r2SCAN run on Sn2GeSeTe2 in P3m1, Bi substituting for Se (next to 6 Sn), 1 in 6 finished: calculated widest gap in the density of states around EF = 0.292 eV, calculated ε(lowest unoccupied) − ε(highest occupied) = 0.000 eV
r²SCAN-L run on palladium indium selenide (Pd₅InSe) in P4/mmm, no. 123, sulfur substituting for selenium, 1 of 4 replaced (remark: doubtful: it includes the strain energy of another functional's geometry) finished: substitutional energy = -0.1 eV
vdW-DF3-opt1 run on BaBiS₂F in P4/nmm, no. 129, (101) slab, 11.8 Å slab finished: ionisation energy = 4.2 eV
PBEsol run on MgYCo₃Cu intermetallic in R3m, no. 160 finished: formation energy = -0.2 eV per atom
HSE06 run on SrAgTeF in P4/nmm, no. 129 finished: volume per atom = 23 Å³/atom
PBEsol run on aluminium telluride in R3̄, no. 148 finished: volume per atom = 27 Å³/atom
rVV10 run on zirconium tungsten molybdenum sulfide (ZrWMo₂S₈) in P3m1, no. 156, indium substituting for molybdenum (site 2 of 2), 1 of 8 replaced finished: substitutional energy = 4.5 eV
HSE06 run on tantalum ruthenium selenide (Ta₃RuSe₈) in Cm, no. 8, neutral tantalum-site vacancy (site 1 of 2), periodic cell with 24 atoms finished: density of states N(E) averaged over approximately EF ± 0.4 eV = 0.409 states/eV per atom